Calculations on the etch step H(g) → H (on the site's neighbour N), with none of the surface's bonds parted (the first reaction of H• near the Si-N back bond (to *NH) of (*N)2(*NH)SiF) on amorphous Si3N4 with F and NH surface densities of 4.3 and 4.3 nm⁻², respectively (near the site: one N that starts bonded to H at 1.01, Si at 1.69 and Si at 1.71 Å, 1.16 nm² cell) with HSE06-D3(BJ)//r²SCAN+rVV10 with a CCSD(T) cluster correction (remark: this method missed its lab check on barriers; another bond may react more easily; its edge-sharing tetrahedra may be unusually reactive; one patch of a glass that a learned potential made; one site of one small amorphous model; semilocal DFT tends to lower or remove radicals' barriers; the surface is metastable, as it has a lower form) yield an E_act (adsorbed reactants → TS) of 1.00 eV, a transition-state energy relative to the separated reactants of 0.99 eV and an overall barrier height (largest energy of any state relative to any preceding state) of 1.00 eV.
Calculations on the etch step H(g) → H (on the site's own Ge), with the surface's Ge-Ge (the named bond) parted (the first reaction of H• near the Ge-Ge back bond of (*Ge)2GeH2; once the site has reacted with 1 H2) on Ge(111), with one H on each top Ge atom (1.25 nm² cell) with r²SCAN+rVV10 (remark: this method missed its lab check on barriers; another bond may react more easily; no saddle was found; semilocal DFT tends to lower or remove radicals' barriers) yield an E_act (measured from the beginning of the reaction pathway) of 0.00 eV.
Calculations on the reaction SiH3Cl(g) → SiH2Cl* + H* (dissociative adsorption) at the two atoms of the upper terrace's last dimer (bare Si and bare Si) on otherwise H-covered Si(001)-2×1 with rebonded SB steps (4.73 nm² cell) with rev-vdW-DF2//r²SCAN+rVV10 (remark: r2SCAN+rVV10 missed its lab check on barriers) yield a barrier height referenced to the adsorbed state of 0.30 eV, a transition-state energy relative to the separated reactants of -0.01 eV, an activation energy of the reverse reaction of 2.09 eV and an energetic span δE, max(E_j − E_i) with state j after state i of 0.30 eV.
With HSE06-D3(BJ)//r²SCAN+rVV10, we obtain for the reaction O-Ta(NMe2)4* + O3 → O-Ta(NMe2)3(NMeCH2-OOOH)* (oxidant's insertion; following O-H* + Ta(NMe2)5 → O-Ta(NMe2)4* + HNMe2; the grafted Ta is bonded to one O of the surface) on α-cristobalite SiO2(101) terminated by 4.9 non-geminal single silanol groups per nm² (1.63 nm² slab cell) (remark: not checked against measurements; a higher saddle may lie on the way; a spin crossing wasn't calculated; an electron probably moves on adsorption; one determinant describes ozone poorly; the surface has already gained unpaired spins) a barrier height referenced to the adsorbed state of 0.74 eV.